{"formula": "LaOS2Sc", "sg": "P4/nmm", "xc": "vdW-DF-cx", "formation energy per atom [eV atom⁻¹]": -2.81}
{"formula": "TiSn2Pt2S10", "sg": "P3m1", "xc": "PET-OMAD-S (machine-learned potential)", "remark": "doubtful: it includes the strain energy of another functional's geometry", "formation energy per atom [eV atom⁻¹]": -0.61}
{"formula": "Ca2InLaS4", "sg": "Imma", "case": "Imma order with 46% unlike pairs", "xc": "PET-OMat-S+D3(BJ) (machine-learned potential)", "E − E(P2/m ordering) [meV atom⁻¹]": -0.244}
{"formula": "ordered In2.5Ga0.5Te4", "sg": "I-4", "case": "at 1.5 GPa", "xc": "DFT (r2SCAN)", "a [Å]": 10.01, "lattice parameter c [Å]": 8.859, "mass per unit volume [g/cm³]": 6.233, "mean NN distance [Å]": 2.813, "minimum first-shell coordination distance d_min of Te [Å]": 2.687, "longest Te bond length in the first coordination shell [Å]": 3.195}
{"formula": "BFeY", "sg": "P4/nmm", "xc": "r2SCAN+rVV10", "remark": "doubtful: it relaxed to a cell whose proportions differ from the given one's by over 8%", "DOS within ~0.2 eV of EF [states/eV per atom]": 0.590, "spin polarisation of the electronic states near the Fermi level [%]": -27.46, "largest atomic spin magnetic moment [μ_B]": 1.833}
{"formula": "O6SrTeZr", "sg": "P312", "case": "at 9 GPa", "xc": "HLE17", "remark": "doubtful", "mh* (harmonic average over directions) [m0]": 6.721}
{"formula": "C9H5N", "sg": "P-1", "case": "at 2 GPa", "xc": "HSE06+D3(BJ)", "calculated bandgap energy [eV]": 3.80}
{"formula": "Fe7Mo6", "sg": "R-3m", "xc": "DFT (r2SCAN)", "net magnetic moment μ [Bohr magnetons per atom]": 0.92}
{"formula": "Ru11Si5", "sg": "Pm-3m", "xc": "DFT (PBEsol)", "lowest zone-center optical phonon frequency (negative if imaginary) [1/cm]": -34.66}
{"formula": "P4Pr5S", "sg": "Immm", "xc": "PET-OMat-S (machine-learned potential)", "K0 [GPa]": 77}
{"formula": "AlIn4N4Sb", "sg": "R3m", "xc": "DFT (LDA)", "calculated bandgap energy [eV]": 0.00}
{"formula": "GeMn3", "sg": "P6_3/mmc", "case": "+1.6% uniaxial strain along [1-100]", "lab value": "unstrained GeMn3 (phase not stated): band gap 0 eV (a metal, no gap)", "xc": "PBEsol+DMFT", "calculated bandgap energy [eV]": 0.00}